First-principles data

crystal  case  theory  remark  result
O interstitial in amorphous InGaZnO$_4$ (cooling rate 3 K/ps)  charge -1, with O bonded to Zn at 1.98 Å, In at 2.15 Å, In at 2.20 Å, Ga at 2.29 Å  DFT-r2SCAN  a learned potential made the glass  net atomic charge of that O from Bader analysis -1.08 e
interstitial F in a stack of amorphous HfO2 and amorphous SiO2 between TiN(001) electrodes with 1.7 more O per nm²  1.8 Å from the electrode's outer plane at interface 1 (with the amorphous HfO2), 8.6×10¹³ per cm²  LAK  one site in one model; includes a wider rearrangement of the stack; not checked against measurements  E$_f$ at the electrode's E$_F$ (F$_2$ molecule reference) -3.64 eV